O vacancy near the amorphous Al2O3/amorphous In3GaZn2O8 interface, 0.4 Å from interface 1 on the amorphous In3GaZn2O8 side
functional: HSE06 hybrid DFT
remark: one site in one model; one charge is only metastable; a lower structure may be missing; this method missed its lab check
transition level above valence band of amorphous In3GaZn2O8 (+2/+1): 3.99 eV